DFT results

According to DFT-PBEsol, FeSe4 (C2/m) (on the lattice of RuSe4) (remark: doubtful: the average over energy may be far from the value at the Fermi level itself, and can even change the other way) has a near-Fermi-level density of states (DOS, window half-width ≈ 0.2 eV) of 0.263 states/eV per atom.
At the DFT-PBEsol level, Sn4Co2Pd (C2/m) (-0.8% biaxial strain in the (100) plane) shows a near-Fermi-level density of states (DOS, window half-width ≈ 0.2 eV) of 0.641 states/eV per atom, a strain energy per atom of 1.431 meV/atom and an average in-plane normal stress (+ tensile, − compressive) of -1.681 GPa.
According to optB86b-vdW, LiNCO (R-3) has a calculated energy band gap of 5.03 eV.
According to N12-SX, Pd2Te (P63/mmc) has a near-Fermi-level density of states (DOS, window half-width ≈ 0.2 eV) of 0.473 states/eV per atom.
According to DFT-HSE06, ordered HfCoSi0.5Ge1.5 (Amm2) has a calculated energy band gap of 0.00 eV.
According to evGW0@r2SCAN, HfSi3C4 (P-43m) (Imm2 order with 50% unlike pairs) has a threshold energy for strong absorption (10 per micrometer) of 3.267 eV, a R(589 nm) of 27.23 %, a refractive index n (λ = 589 nm) of 3.182, an optical extinction coefficient at a wavelength of 589 nm of 0.000, a refractive index n (λ = 193 nm) of 2.894 and an optical extinction coefficient at a wavelength of 193 nm of 1.992.
According to MS0, Ga4MoVZr (I-4m2) (remark: doubtful: it includes the strain energy of another functional's geometry) has a heat of formation of -0.46 eV per atom.
According to DFT-PBEsol, BaSbAsO6 (P312) has an elastic constant C33 of 125.9 GPa, an elastic constant C44 of 37.48 GPa, an isotropic Poisson ratio (VRH) of 0.304, a longitudinal sound velocity v_l (polycrystalline) of 5.546 km/s, a shear sound speed (polycrystalline) of 2.942 km/s and a θ_D^el of 400.0 K.